| formula | space group | case | functional | formation energy [eV] |
|---|---|---|---|---|
| C2 Mo1 Si1 Ti2 | P3m1, #156 | neutral Si vacancy (V_Si) (12-fold site), 48-atom supercell, referenced to the pure elements | r2SCAN+rVV10 | 2.02 |